First-principles data

Calculations on monoclinic KSbSe2 (C2/c, monoclinic) with r2SCAN+rVV10 yield a theoretical density of 4.12 g/cm^3, an energy above the lowest-energy combination of other phases of -15 meV/atom and an E_coh of 3.09 eV per atom. With r2SCAN+U, we obtain for LiCo2AlO4 (Pc) a theoretical density of 4.09 g/cm^3 and an energy above the lowest-energy combination of other phases of 20 meV/atom. Calculations on cubic Ba2ScVO6 (Fm-3m, cubic) with DFT (r2SCAN) yield a theoretical density of 5.95 g/cm^3, an energy above the lowest-energy combination of other phases of 83 meV/atom and an E_coh of 6.20 eV per atom. Calculations on Bi2Pt2O7 pyrochlore with DFT-PBEsol yield a theoretical density of 10.89 g/cm^3. With r2SCAN+rVV10, we obtain for orthorhombic CdTi2O5 (Cmcm, orthorhombic) a theoretical density of 4.85 g/cm^3, an energy above the lowest-energy combination of other phases of 62 meV/atom and an E_coh of 6.01 eV per atom. Calculations on Si2P4O3F2 (C2) with r2SCAN+rVV10 yield a theoretical density of 2.18 g/cm^3, an energy above the lowest-energy combination of other phases of 41 meV/atom and an E_coh of 5.09 eV per atom. Calculations on rhombohedral InGeS3 (R-3, rhombohedral) with r2SCAN+rVV10 yield a theoretical density of 4.23 g/cm^3, an energy above the lowest-energy combination of other phases of -8 meV/atom and an E_coh of 3.76 eV per atom. Calculations on orthorhombic Mg5Ga3Sn (Amm2, orthorhombic) with DFT (r2SCAN) yield a theoretical density of 3.96 g/cm^3, an energy above the lowest-energy combination of other phases of 97 meV/atom, an E_coh of 2.36 eV per atom and a N(E_F) of 0.27 per eV per atom. With DFT (r2SCAN), we obtain for orthorhombic SrSn (Cmcm, orthorhombic) a theoretical density of 4.91 g/cm^3, an energy above the lowest-energy combination of other phases of -77 meV/atom, an E_coh of 3.32 eV per atom and a N(E_F) of 0.37 per eV per atom. In the lab, it shows a density of 5.02 g/cm³ (CrB type, X-ray diffraction). With DFT (r2SCAN), we obtain for orthorhombic Sm2Te3 (Pnma, orthorhombic) a theoretical density of 7.08 g/cm^3 and an energy above the lowest-energy combination of other phases of -59 meV/atom. Experimentally, it has a density of 7.31 g/cm³ (orthorhombic). With r2SCAN+rVV10, we obtain for triclinic InTaOF4 (P-1, triclinic) a theoretical density of 5.71 g/cm^3, an energy above the lowest-energy combination of other phases of 17 meV/atom and an E_coh of 5.47 eV per atom. Calculations on rhombohedral NaPd3HgS2 (R-3m, rhombohedral) with DFT (r2SCAN) yield a theoretical density of 6.95 g/cm^3, an energy above the lowest-energy combination of other phases of 55 meV/atom, an E_coh of 3.33 eV per atom and a N(E_F) of 0.30 per eV per atom. With DFT (r2SCAN), we obtain for cubic Fe2AlSi (Fm-3m, cubic) a theoretical density of 6.48 g/cm^3, an energy above the lowest-energy combination of other phases of 33 meV/atom, an E_coh of 4.64 eV per atom and a N(E_F) of 0.63 per eV per atom. With DFT (r2SCAN), we obtain for orthorhombic AgBr (Cmcm, orthorhombic) a theoretical density of 6.71 g/cm^3, an energy above the lowest-energy combination of other phases of 47 meV/atom and an E_coh of 2.51 eV per atom. In the lab, AgBr (NaCl type, Fm-3m) shows a cohesive energy of 118.7 kcal/mol, or 2.574 eV per atom. In the lab, AgBr (cubic, Fm-3m) shows a density of 6.473 g/cm³ (293 K). Calculations on orthorhombic Th2IrSi3 (Imm2, orthorhombic) with DFT (r2SCAN) yield a theoretical density of 9.92 g/cm^3, an energy above the lowest-energy combination of other phases of 41 meV/atom, an E_coh of 6.48 eV per atom and a N(E_F) of 0.48 per eV per atom. With r2SCAN+rVV10, we obtain for rhombohedral Hf2TiC2F2 (R-3m, rhombohedral) a theoretical density of 9.14 g/cm^3, an E_coh of 7.11 eV per atom and a N(E_F) of 0.222 per eV per atom. With DFT (r2SCAN), we obtain for cubic Tl2AgGaF6 (Fm-3m, cubic) a theoretical density of 7.31 g/cm^3, an energy above the lowest-energy combination of other phases of -22 meV/atom and an E_coh of 3.75 eV per atom. With DFT-PBEsol, we obtain for trigonal RbBe2F5 (P31m, trigonal) a theoretical density of 2.98 g/cm^3. Calculations on tetragonal CaThB4C4 (P4/m, tetragonal) with DFT-PBEsol yield a theoretical density of 5.65 g/cm^3 and a N(E_F) of 0.22 per eV per atom. With DFT (r2SCAN), we obtain for orthorhombic Rb2NbVO6 (C2221, orthorhombic) a theoretical density of 3.85 g/cm^3 and an E_coh of 5.58 eV per atom. With DFT (r2SCAN), we obtain for LuTaN2 (R3m) a theoretical density of 13.60 g/cm^3 and an E_coh of 7.07 eV per atom. With DFT (r2SCAN), we obtain for monoclinic BaBe2(PO4)2 (C2/c, monoclinic) a theoretical density of 3.61 g/cm^3, an energy above the lowest-energy combination of other phases of -58 meV/atom and an E_coh of 5.94 eV per atom. In the lab, BaBe2(PO4)2 (minjiangite, P6/mmm) shows a density of 3.49 g/cm³ (single crystal, calculated from X-ray cell). With DFT (r2SCAN), we obtain for Ba3CaTi4O12 (I4mm) a theoretical density of 5.42 g/cm^3, an energy above the lowest-energy combination of other phases of 23 meV/atom and an E_coh of 6.45 eV per atom. Calculations on beta-Sn2P2O7 with DFT (r2SCAN) yield a theoretical density of 3.95 g/cm^3, an energy above the lowest-energy combination of other phases of -10 meV/atom and an E_coh of 5.08 eV per atom. When Sn2P2O7 (amorphous) is measured, the density is 4.009 g/cm³ (289.6 K, amorphous powder). Calculations on tetragonal GaAlCl4 (P4/n, tetragonal) with r2SCAN+D4 yield a theoretical density of 2.41 g/cm^3 and an energy above the lowest-energy combination of other phases of 41 meV/atom. Calculations on tetragonal Na2Ba2OTe2 (I4/mmm, tetragonal) with r2SCAN+rVV10 yield a theoretical density of 4.73 g/cm^3, an energy above the lowest-energy combination of other phases of 20 meV/atom and an E_coh of 3.97 eV per atom. Calculations on Ba2CuZn (R3m) with DFT (r2SCAN) yield a theoretical density of 4.41 g/cm^3, an energy above the lowest-energy combination of other phases of 6 meV/atom, an E_coh of 2.48 eV per atom and a N(E_F) of 0.91 per eV per atom. Calculations on orthorhombic ZnSiP2 (Pna21, orthorhombic) with DFT (r2SCAN) yield a theoretical density of 3.41 g/cm^3, an energy above the lowest-energy combination of other phases of 8 meV/atom and an E_coh of 3.62 eV per atom. Experiment gives ZnSiP2 (I-42d) a density of 3.35 g/cm³ (298 K, pycnometry). Calculations on LaBi3O4S2 (Amm2) with DFT (r2SCAN) yield a theoretical density of 8.16 g/cm^3 and an E_coh of 4.45 eV per atom. Calculations on tetragonal IrAl4Si (I4/mcm, tetragonal) with DFT (r2SCAN) yield a theoretical density of 5.65 g/cm^3, an energy above the lowest-energy combination of other phases of 128 meV/atom, an E_coh of 4.73 eV per atom and a N(E_F) of 0.29 per eV per atom. Calculations on monoclinic Ba5Ca3Nb9O26F (Cm, monoclinic) (non-spin-polarized) with DFT (r2SCAN) yield a theoretical density of 5.70 g/cm^3, an E_coh of 6.49 eV per atom and a N(E_F) of 0.127 per eV per atom. Calculations on rhombohedral PdAgH2 (R-3m, rhombohedral) with DFT (r2SCAN) yield a theoretical density of 8.87 g/cm^3, an E_coh of 2.89 eV per atom and a N(E_F) of 0.131 per eV per atom.